Computed values

With DFT-HSE06, we obtain for a neutral vacant In site (Va_In) (site 1 of 2) in In2AlBSb4 in P1 (periodic cell with 32 atoms) a density of states within about 0.4 eV of the Fermi level of 0.194 states/eV per atom.